{"formula": "monoclinic Li3IBr2", "sg": "#9", "xc": "r²SCAN+rVV10", "energy spacing of the two uppermost valence bands [eV]": 0.10}